orthorhombic La₂CoO₄, S-for-O substitution (6-fold site), 1/16 substitution / r2SCAN / unit cell dimension a 5.534 Å / length of lattice vector b 12.88 Å / cell length c 5.617 Å / mean distance between the dopant and its 2 nearest neighbours 2.111 Å / relative change in mean atomic volume 4.772 %
MgScGa (space group #157), Si-for-Ga substitution (next to 6 Mg and 3 Sc), 1/9 substitution / HSE06 / N(E) within ~0.4 eV of E_F 0.375 states/eV per atom
Tl₂CrF₆ (space group #164), (101̄1) facet, 10.4-Å-thick slab / PBEsol / magnetization M 0.22 μ_B/atom
YMoO3 (space group Pnma) / PBEsol (remark: not the ground state) / calculated band-gap energy 0.00 eV
BaCu₂P₂ (space group #139), (101) facet, 11.3-Å-thick slab / PBEsol / N(E) within ~0.2 eV of E_F 0.532 states/eV per atom
AuSiAs (space group #1), Sn-for-Si substitution (site 2 of 2), 1/12 substitution / r2SCAN / unit cell dimension a 4.841 Å / length of lattice vector b 4.843 Å / cell length c 6.270 Å / mean distance between the dopant and its 4 nearest neighbours 2.595 Å / relative change in mean atomic volume 1.788 %
NaMnGe2O6 (space group C2/c), N substituting for O (4-fold site), 8.33% N / BLYP / calculated E_LUMO − E_HOMO 0.318 eV
TaRh (space group #10), (001) facet, 18.1-Å-thick slab / r²SCAN+SOC / specific surface energy 2.37 J m-2
Li4Tl2ICl5 (space group I-42m) / PBEsol (remark: doubtful) / orientationally averaged effective hole mass (harmonic average) 1.645 m0
Fe₂Ni (space group #63), (001) facet, 3.4-Å-thick slab / PBEsol / WF 4.51 eV
Pd3Cu3In2 (space group Pmmm), Ag substituting for Pd (site 2 of 3), 1 in 12 / HSE06 / N(E) within ~0.4 eV of E_F 0.277 states/eV per atom
Ag₄Au₄Sn (space group #44) / SCAN / calculated band-gap energy 0.00 eV
Ru₂RhPt (space group #99), neutral missing Ru atom (next to 4 Rh and 8 Ru), 32-atom simulation cell / PBEsol / N(E) within ~0.4 eV of E_F 1.147 states/eV per atom
Pt₄Pd₃ (space group #71), (100) facet, 4.1-Å-thick slab / HSE06 / calculated band-gap energy 0.00 eV
Y₃InO (space group #194), neutral H interstitial, 30-atom simulation cell / TM / N(E) within ~0.4 eV of E_F 0.749 states/eV per atom
NaCl-type gallium mononitride, W-for-Ga substitution, 1/16 substitution / PET-OMat-S (machine-learned potential) / ΔE_sub 1.80 eV
Pt4Cu (space group I4/m), (101) surface, 9.8 Å film / PBEsol / specific surface energy 2.45 J m-2
NaTlO₂ (space group #141) / HSE06 (remark: doubtful: it includes the strain energy of another functional's geometry) / ΔE_f -1.00 eV/atom
Mg2ZnS2Se (space group Cmc21) / PET-MAD-S 1.6+D3(BJ) (machine-learned potential) / Hill shear modulus 22.10 GPa / VRH-averaged elastic modulus E 59.23 GPa / Hill-averaged Poisson ratio 0.340 / polycrystalline longitudinal sound velocity 5.355 km s⁻¹ / transverse wave speed c_T in a polycrystalline solid 2.638 km s⁻¹ / Debye characteristic temperature from elastic data 312.8 K
TaNb5B8 (space group C2) / PET-MAD-S 1.6 (machine-learned potential) / Hill shear modulus 188.9 GPa / VRH-averaged elastic modulus E 442.8 GPa / maximum zone-centre vibrational frequency of the computational cell 737.9 1/cm / ΔH_mix relative to Ta₃B₄ (Immm) and Nb₃B₄ (Immm) -2.640 meV atom⁻¹ / Hill-averaged Poisson ratio 0.172 / polycrystalline longitudinal sound velocity 7.590 km s⁻¹
Ag2InSnTe4 (space group I-42m), Na substituting for Ag, 1 in 8 / r2SCAN / unit cell dimension a 6.602 Å / cell length c 13.09 Å / mean distance between the dopant and its 4 nearest neighbours 2.988 Å / relative change in mean atomic volume 1.433 %
SrBiSe₂F (space group #129), atomically thin sheet, thickness of 2 layers / rVV10 / orientationally averaged effective hole mass (harmonic average) 0.141 m0
Al2O3 (space group P63/mmc), (10-10) surface, 7.8 Å film / r2SCAN / electron affinity 3.07 eV [measured: Al2O3 (phase not stated): electron affinity 1.35 eV]
Co₂Cu₃ (space group #12) / r²SCAN+rVV10 / magnetization M 0.70 μ_B/atom
La₃Ti₄O₁₂ (space group #38), neutral H interstitial, pure-element reservoirs, 38-atom supercell / WC (remark: doubtful: it includes the strain energy of another functional's geometry) / defect formation energy 0.26 eV
CdHg₂Zn₂Te₅ (space group #5) / PBEsol / Hill shear modulus 17.55 GPa / VRH-averaged elastic modulus E 46.58 GPa / Hill-averaged Poisson ratio 0.327 / polycrystalline longitudinal sound velocity 3.182 km s⁻¹ / transverse wave speed c_T in a polycrystalline solid 1.613 km s⁻¹
magnesium fluorotitanate (space group #225), Cu-for-Mg substitution, 1/8 substitution / PBEsol / ΔE_sub 6.78 eV
La₂AgZn₄Ge₃ (space group #115), neutral missing Zn atom (site 3 of 3), 30-atom simulation cell / PBEsol / N(E) within ~0.4 eV of E_F 0.373 states/eV per atom
Sr₂FeAlO₆ (space group #123), Zn-for-Al substitution, 1/4 substitution / HSE12s (remark: doubtful) / total magnetization of the cell 15.78 μ_B
Ca3Cu2Ga9 (space group C2/m), neutral Ga vacancy (6-fold site), 28-atom cell, from the pure elements / SOGGA (remark: doubtful: it includes the strain energy of another functional's geometry) / defect formation energy 1.41 eV
BaLa5Sb6 (space group C2/m), (010) surface, 13.9 Å film / PBEsol (remark: doubtful: this method may have relaxed the cell to another structure than the given one) / specific surface energy 0.98 J m-2
HfCo4As2 (space group P42/mnm) / HISS / calculated band-gap energy 0.00 eV